Simulation summary

formula	case	theory	remark	result
fluorosilicate glass (SiOF) with 7 atomic percent fluorine (model composition Si₃₆F₈O₆₈)	reaction Si-O + H2O → Si-OH + H-O of one molecule with one Si-O bond, for a single 1.62 Å bond selected for its low transition-state energy, attacked Si coordinated by 1 F and 3 O, leaving O by 2 Si, Si–O–Si angle 135°	PBE0-D3(BJ) on r2SCAN+rVV10 geometries	not checked against measurements; the glass is a bond-switching model	E(pre-reaction complex) − E(empty glass) − E(free molecule) -0.33 eV
H-terminated 4H-SiC(000-1) with bilayer steps	reaction H(g) + H* → H2(g) (abstraction by a radical) at a surface Si atom at a step's edge, slab model with a 2.62 nm² lateral cell	r2SCAN+rVV10	-	zero-point energy correction to the reaction energy from the separated reactants to the separated products 0.03 eV